Within r²SCAN, Mo at the Ru position (Mo_Ru) in intermetallic Ta2RuPt (space group I4/mmm) (1 in 8) is found to have a substitutional energy of 1.16 eV.
A sheet of Y2CI2 (space group P-3m1) (1 layer) was studied in optB88-vdW, where its me* equals 0.32 m₀.
Fe at the Ti position (Fe_Ti) in ordered Zr0.5Ti0.5Te2 (space group P2/m) (1 in 4) was studied in LDA (remark: doubtful: it includes the strain energy of another functional's geometry), where its substitutional energy equals 3.13 eV.
The (11-20) facet of Al3InBAs5 (space group R3m) (5.9 Å film) was studied in r2SCAN+D3(BJ)-ATM, where its VBM depth below vacuum equals 4.84 eV.
Within r2SCAN-L, Sc at the Mo position (Sc_Mo) in fergusonite-type MoCaO4 (1 in 4) is found to have a total magnetization of the cell of 3 μ_B and a largest local spin magnetic moment μ_spin of 0.632 μ_B.
Sc substituting for Cd in CdCN2 (space group R-3m) (1 in 13) was studied in LDA, where its theoretical largest gap near EF equals 2.117 eV and its theoretical energy gap between occupied and unoccupied states equals 0.000 eV.
A neutral Pt vacancy in Nb6VPt (space group I4/mmm) (32-atom cell) was studied in GGA-PBEsol, where its mean density of states in a window of roughly ±0.4 eV centred on EF equals 1.044 states/eV per atom.
The (101) facet of intermetallic Hf4CuGa (space group P4/mcc) (6.1 Å film) was studied in GGA-PBEsol, where its surface energy σ equals 1.99 J/m².
Within GGA-PBEsol, Te at the I position (Te_I) in a sheet of PbInClI2 (25% Te) (remark: doubtful) is found to have a work function Φ of 4.76 eV.
Within HSE, a neutral missing N atom (V_N) (4-fold site) in Sr3Li4Ge2N6 (space group C2/m) (45-atom cell, from the pure elements) (remark: doubtful: it includes the strain energy of another functional's geometry) is found to have a defect formation enthalpy ΔHf of 3.00 eV.
Within GGA-PBEsol, the (100) surface of Ta2VO6 (space group P42/mnm) (7.1 Å film) (remark: not the ground state) is found to have a surface energy σ of 1.20 J/m².
The (110) facet of thallium lead selenide (Tl2Pb2Se3) (space group C2/m) (12.4 Å film) was studied in HSE, where its mean nearest-neighbour (NN) spacing equals 2.853 Å, its vertical distance between the film's topmost and bottommost nuclei equals 10.94 Å and its shortest interatomic distance d_min equals 2.727 Å.
Within GGA-PBEsol, the (001) facet of potassium aluminum sulfide (KAlS2) (space group C2/c) (10.1 Å film) is found to have an E_vac − E_CBM of 2.57 eV.
CdIn2SnP4 (space group I-42m) was studied in GGA-PBEsol, where its ΔHf equals -0.14 eV atom⁻¹.
Se at the P position (Se_P) (site 3 of 3) in In6N2P3Sb (space group Pm) (1 in 6) was studied in HSE, where its mean density of states in a window of roughly ±0.4 eV centred on EF equals 0.112 states/eV per atom.
Within rev-vdW-DF2, a neutral missing Mg atom (V_Mg) in intermetallic MgScGa (space group P31m) (27-atom cell) is found to have a mean density of states in a window of roughly ±0.4 eV centred on EF of 0.487 states/eV per atom.